{"compound": "cubic CSe2", "space_group": "Pa-3", "system": "P = 3 GPa", "method": "DD-RSH-CAM", "calculated energy band gap [eV]": 3.37}
{"compound": "C7H3ClN2O2", "space_group": "P-1", "system": "at 4.5 GPa", "method": "GW (G0W0@HSE06)", "calculated energy band gap [eV]": 5.22}